Ru(0001)-(1×1)-H with H in all fcc hollows, surface Ru atom (bonded to H and 12 Ru; 2.1 Å below the adsorbate-free surface's top heavy atom; one of 3 alike) beside adsorbed atomic Cl, adsorbed at an areal density of 0.99/nm² by r2SCAN+rVV10 -> bond distance R(Ru–H) 1.97 Å, min. Ru-Ru bond distance 2.59 Å, upper end of the Ru–Ru bond-length range 2.75 Å
clean (110)-oriented RuAl surface, surface Ru atom (bonded to H, 6 Al and 4 Ru; 0.1 Å above the adsorbate-free surface's top heavy atom; one of 2 alike) beside intact adsorbed GaEt3, adsorbed at an areal density of 1.00/nm² by r2SCAN+rVV10 (remark: partly dissociated, with a bond stretched by over 18%; at best metastable, as a reacted form is lower) -> bond distance R(Ru–H) 2.02 Å, smallest bonded Ru–Al distance 2.56 Å, maximum bond distance r_max(Ru–Al) 2.61 Å, min. Ru-Ru bond distance 2.89 Å, upper end of the Ru–Ru bond-length range 3.02 Å